KMn2Cr3Te8 in C2/m
functional: r2SCAN+rVV10
ΔEf: -0.56 eV per atom

LiEuSb in Pnma
functional: r2SCAN+rVV10
local magnetic moment on Eu: 6.89 μB
local magnetic moment on Sb: -0.07 μB

BaIrAl in Pnma
functional: r²SCAN
width of the photon-energy range with hyperbolic dispersion: 0.00 eV
avg. Im ε_inter for λ from 800 to 2500 nm: 32

Zr5O2 in C2/c
functional: r²SCAN
elastic stiffness constant C46: -9.0 GPa

Mn7Pd9 in I4/mmm
functional: r²SCAN
total magnetic moment per atom: 0.28 μB per atom

Sr3Mn2GaO9 in P-3m1
functional: r2SCAN+U
ΔEf: -2.46 eV per atom

Ba2MgAs2 in P21/c
functional: r2SCAN+rVV10 shifted to the HSE06 gap
index of refraction at 589 nm for light polarized perpendicular to the ab-plane: 3.38
a-axis refractive index at 589 nm: 3.67
refractive index nb at 589 nm: 3.75

Ag2AtF·H2O in P2_1
functional: r2SCAN+rVV10
electron effective mass me* along the b direction: 0.14 m₀
effective electron mass at 14° to the a direction: 0.20 m₀
me* at 14° from the ab-plane normal: 0.42 m₀

SrBr2 (strontium bromide) in P4/n
functional: r2SCAN+rVV10
mh (∥ ab): 7.7 m₀
hole eff. mass (c direction): 0.68 m₀

Na2RaSn in Pmmn
functional: r²SCAN
density of states at the Fermi level with spin-orbit coupling: 0.03 per eV per atom

TiVSi2As2 in P4mm
functional: r²SCAN
real part of the relative permittivity at 633 nm: 21
imaginary part of the dielectric constant at a wavelength of 633 nm: 23

Rb2FeNpO6 in Fm-3m
functional: r2SCAN+U
total magnetic moment per atom: 0.00 μB per atom

C6H20CuN4O6 in P-1
functional: r2SCAN+rVV10
average spin moment per Cu atom including induced moments: 1 μB

Y4ZnSe2S in P2/m
functional: r²SCAN
magnitude of the S quadrupole coupling constant: 2.14 MHz
maximum sulfur nuclear quadrupole resonance (NQR) frequency: 1.22 MHz

Ba4Eu4Zn3PtO15 in P6_3mc
functional: r²SCAN
local magnetic moment on Pt: -0.06 μB

SrRhGe2 in Cmcm
functional: r²SCAN
width of the photon-energy range with hyperbolic dispersion: 0.00 eV
avg. Im ε_inter for λ from 800 to 2500 nm: 29